{"compound": "HfTiPtSe6", "space_group": "P3m1", "method": "BEEF-vdW", "cell volume per atom [Å^3/atom]": 25.6}
{"compound": "Sn₂Ge₂RuP₄", "space_group": "No. 1", "method": "HSE06", "mean interatomic distance between tin and its 4 nearest neighbouring atoms [angstrom]": 2.526}
{"compound": "LaAuGa₆", "space_group": "No. 123", "system": "under biaxial strain of -2% in the (100) plane", "method": "PET-OMat-S (machine-learned potential)", "lowest ω_opt(Γ) (< 0 if imaginary) [cm^-1]": 39.29}
{"compound": "GaAlB₂N₄", "space_group": "No. 6", "method": "r2SCAN", "longitudinal sound speed in the polycrystalline material [km/s]": 10.79, "aggregate shear-wave velocity V_S [km/s]": 6.424, "Debye characteristic temperature from elastic data [K]": 1049}
{"compound": "MgSi₂O₅", "space_group": "No. 63", "method": "SevenNet-l3i5 (machine-learned potential)", "compression modulus [GPa]": 158}
{"compound": "CoNiCuAl₃", "space_group": "No. 156", "system": "under biaxial strain of -0.8% in the (112̄0) plane", "method": "EAM (force field)", "cell volume per atom [Å^3/atom]": 13.2}
{"compound": "In₃Ga₃Sb₄As₂", "space_group": "No. 156", "method": "r2SCAN", "cell volume per atom [Å^3/atom]": 29.9}
{"compound": "MnSc₂S₂Se₂", "space_group": "No. 1", "method": "HSE06", "cell volume per atom [Å^3/atom]": 27.8}